Calculated properties

We ran DFT (r2SCAN) on Ni9SiSb2 [P4/mmm] and found that its Sb 5p orbital occupancy per atom is 3.5 and its band center ε_5p − E_F of occupied Sb states is -5.61 eV.